| compound | symmetry | system | method | result |
|---|---|---|---|---|
| InTeI | P21/c, monoclinic | two-dimensional (2D) nanosheet, 1 layer | PBE+D3(BJ) | electron affinity 4.03 eV |
| ZrCl4 | P2/c | - | HSE06@PBE | calculated band gap 5.17 eV |